r²SCAN+rVV10 predicts that orthorhombic CaAg(010) on an orthorhombic BaSi2O5(100) substrate (remark: this method failed a lab check: work of separation) has a work of separation of 0.82 J/m².